First-principles data

According to BEEF-vdW, a (110)-oriented surface of FeCo2Ni intermetallic (#99) (5.2 Å slab) (remark: doubtful: it includes the strain energy of another functional's geometry) has a surface energy γ of 2.39 J m-2.
According to MEAM (force field), the (100) surface of FePt3 (I4/mmm) (3.9 Å film) has a surface energy γ of 2.53 J m-2.
At the PET-OMat-S (machine-learned potential) level, a (10-10)-oriented surface of Sc3CoIn intermetallic (#194) (17.7 Å slab) shows a surface energy γ of 0.80 J m-2.
According to hybrid DFT (HSE06), the (010) surface of PdZn5 (Cmmm) (17.3 Å film) (remark: doubtful: it includes the strain energy of another functional's geometry) has a surface energy γ of 1.12 J m-2.
According to DFT (PBEsol), a (10-10)-oriented surface of K2Mg2O7Si2 (#162) (8.8 Å slab) has a surface energy γ of 0.77 J m-2.
According to hybrid DFT (HSE06), a (11-20)-oriented surface of BaMgAuZn intermetallic (#160) (9.4 Å slab) (remark: doubtful: it includes the strain energy of another functional's geometry) has a surface energy γ of 0.66 J m-2.
At the DFT (r2SCAN) level, a (11-20)-oriented surface of cesium potassium cadmium antimonide (CsKCd2Sb2) (#164) (9.6 Å slab) shows a surface energy γ of 0.38 J m-2.
According to DFT (LDA), the (10-11) surface of Co3Ga2Al2 (R-3m) (10.2 Å film) (remark: doubtful: it includes the strain energy of another functional's geometry) has a surface energy γ of 2.25 J m-2.
At the DFT (LDA) level, a (010)-oriented surface of GaIn4Se2Te3 (#160) (4.2 Å slab) (remark: doubtful: it includes the strain energy of another functional's geometry) shows a surface energy γ of 0.31 J m-2.
According to DFT (r2SCAN), a (001)-oriented surface of nickel tin arsenide (Ni2SnAs) (#59) (13.0 Å slab) has a surface energy γ of 1.07 J m-2.
According to hybrid DFT (HSE06), a (001)-oriented surface of rubidium zinc iodide (RbZnI3) (#12) (5.8 Å slab) has a surface energy γ of 0.03 J m-2.
According to DFT (r2SCAN), a (010)-oriented surface of Cs2HPbSb (#11) (13.9 Å slab) has a surface energy γ of 0.31 J m-2.
According to DFT (r2SCAN), the (001) surface of FePt2 (I41/amd) (11.5 Å film) has a surface energy γ of 2.38 J m-2.
At the HISS level, a (010)-oriented surface of NbW4Mo2 intermetallic (#42) (8.9 Å slab) (remark: doubtful: it includes the strain energy of another functional's geometry) shows a surface energy γ of 3.72 J m-2.
At the hybrid DFT (HSE06) level, a (100)-oriented surface of trirutile-type NiO6Ta2 (4.7 Å slab) shows a surface energy γ of 1.13 J m-2.
According to DFT (r2SCAN), the (001) surface of Sc4O5 (I4/m) (4.3 Å film) has a surface energy γ of 1.05 J m-2.